Computed values

1. tetragonal CdF2I2K2 (I4/mmm): DFT (LDA) net magnetic moment μ 0.00 μB per atom